DFT results

Calculations on a cobalt-on-gallium substitution (CoGa) in gallium nitride (charge 0, spin 2, about Cs symmetry, nucleus: Co with 4 N at 1.94 to 1.96 Å, part of the defect and with the most spin) with DD-PBE0 on HSE06 geometries yield a N↑ − N↓ in the atom's Voronoi cell of 2.973 electrons. Calculations on oxygen at an interstitial site paired with an aluminum-on-silicon substitution (O<sub>i</sub>–Al<sub>Si</sub>) in β-silicon nitride (charge 0, spin 1/2, about C1 symmetry, nucleus: N with 1 O at 1.44 Å, 2 Si at 1.78 to 1.81 Å and 1 Al at 1.99 Å, 1.44 Å from the atom with the most spin) with r²SCAN on HSE06 geometries yield a ¹⁴N NQCC of 5.51 MHz and a N↑ − N↓ in the atom's Voronoi cell of 0.046 electrons. With HSE06, we obtain for magnesium at an interstitial site (Mg<sub>i</sub>) in ceria (CeO<sub>2</sub>) (space group Fm-3m) (Δμ<sub>i</sub> = 0 for all elements, relative to the elemental phases) (remark: a lower state may be missing; not checked against measurements) a formation energy for E<sub>F</sub> in the middle of the band gap of -1.82 eV, a lowest-formation-energy charge state at midgap of 2 e and a formation energy E<sub>f</sub> of the defect with charge +2 for a Fermi level at the top of the valence band of -5.45 eV. With optB88-vdW//rev-vdW-DF2, we obtain for the elementary step SiFI2* → SiI2* + F* at the Co/Si-terminated (100) surface of CoSi (remark: the same calculation in rev-vdW-DF2 missed its lab check) an activation energy from the adsorbed reactant of 1.70 eV. Calculations on the reaction C7H5O* + H2 → benzaldehyde + H* at a full inhibitor layer of benzaldehyde (bound by benzaldehyde → C7H5O* + ½ H2; 2.0 per nm²) on W (110), bare (1.48 nm² supercell, gas pressure 10 Pa) with transition-state theory on optB88-vdW//r²SCAN+rVV10 (remark: r2SCAN+rVV10 missed its lab check on layers' densities and losses; a lower path may exist; with estimated vibrations) yield a log10 of the first-order rate constant for reaction of the adsorbed species, in s⁻¹, at 250 °C of 4.5. With transition-state theory on r²SCAN+rVV10, we obtain for HfCl4 adsorbed on a full inhibitor layer of 3-hexyne (bound by hexyne → C6H9* + ½ H2; 2.7 per nm²), less one molecule per cell, on Cu (111), bare (1.48 nm² supercell, gas pressure 10 Pa) (remark: not checked against measurements; with estimated vibrations) a base-10 logarithm of the equilibrium fractional coverage of the intact adsorbate at 250 °C, without reactions of 0.0. With r²SCAN on r²SCAN+rVV10 geometries, we obtain for the 180° domain wall on (10-10) in wurtzite Zn0.833Ca0.167O (the zigzag inversion boundary IDB*, one random arrangement of 216 sites) (remark: not checked against measurements; the path didn't fully converge) a mean energy barrier for one-step propagation of a planar domain wall of 204 mJ/m². With r²SCAN with semicore states, we obtain for a Zn atom (bonded to 4 O at 1.96 to 2.01 Å) in a-In–Ga–Zn–O with cation ratio In:Ga:Zn = 1:1:4 (defect-free, melt-quenched sample 2) (remark: such values missed their lab check; a learned potential made the glass; the sign means little, as η is near 1) an electric quadrupole interaction constant C_Q(⁶⁷Zn) of -14.1 MHz. Calculations on the gas-phase reaction SnMe(NMe2)3 + H2O → Sn(NMe2)3(OH) + CH4 with PBE0-D3(BJ) (remark: not checked against measurements; the barrier from the reactants' complex may be much higher) yield a Δ‡H (one step, 298 K, from separated reactants) of 122.4 kJ/mol and a ΔS^‡ of the elementary step at 298 K and 1 bar, vs. separated reactants of -163 J/(mol K). Calculations on a dangling bond on an N atom bonded to three Ga, near Si<sub>3</sub>N<sub>4</sub>/polar-GaN interfaces (Si<sub>3</sub>N<sub>4</sub>/GaN interface 2, nitrogen-polar (000-1) orientation of the GaN, 1.0 Å into the GaN) with HISS (remark: one site in one model; the defect moves or rebonds away from this site; the same calculation in HSE06 failed its lab check on Si and SiC) yield a +1/-1 CTL relative to the GaN VBM of 1.68 eV. With r²SCAN+rVV10, we obtain for non-polar orthorhombic (Pbcn) HfO2 with Pb on 6.25% of the cation sites and compensating vacancies on 3.12% of the O sites (stress-free, one quasi-random Hf30Pb2O62 cell) a cell volume divided by the number of cation sites of 36.33 Å^3. Calculations on the etch reaction Mo(s) + 5 CO(g) → Mo(CO)5(g) of bulk Mo (space group Im-3m) with r²SCAN+rVV10 yield an overall reaction energy, normalised to the number of atoms removed of -3.41 eV. Calculations on aluminum- and scandium-doped Pca2_1 HfO<sub>2</sub> with the two dopants on 6.25% and 6.25% of the cation sites respectively and 3.12% of the O sites vacant for charge compensation (zero external stress, one Hf<sub>28</sub>Al<sub>2</sub>Sc<sub>2</sub>O<sub>62</sub> SQS supercell, one domain, index 1 for the long axis and 3 for the polar axis, pointing along P relative to fluorite) with r²SCAN+rVV10 yield a clamped-ion component C33 of the elastic tensor of 465 GPa. With LAK on r²SCAN geometries, we obtain for an O atom (bonded to 1 In, 1 Ga and 2 Zn; 3.46 Å from the defect) at an O vacancy (charge 0; the missing O was bonded to 2 Ga and 1 Zn; nearest metals Ga at 1.3 Å, Ga at 1.7 Å, Zn at 2.3 Å, Ga at 3.1 Å and Zn at 3.1 Å) in a-In–Ga–Zn–O with cation ratio In:Ga:Zn = 1:3:6 (remark: such values missed their lab check; a learned potential made the glass) a NQCC C_Q for ¹⁷O of -2.38 MHz. Calculations on titanium at an interstitial site (Ti<sub>i</sub>) in alpha-tin monoxide with HSE06 (remark: an unsure finite-size correction; a lower state may be missing; less sure for a partly filled d or f shell; a charge may not be stable; this method missed its lab check) yield a (2+/1+) double donor level above the valence band of 0.21 eV and a (2+/1+) double donor level below the conduction band of 0.14 eV. With HSE06 on r²SCAN+rVV10 geometries, we obtain for In/Nb co-substituted Pca2₁ HfO<sub>2</sub> (In on 12.5% of cation sites, Nb on 12.5% of cation sites) (zero pressure, single Hf<sub>24</sub>In<sub>4</sub>Nb<sub>4</sub>O<sub>64</sub> SQS realization, lowest switching path found with all atoms free to move independently, 32 f.u.) (remark: the saddle is unconfirmed) a computed band gap (at the transition state) of 4.93 eV.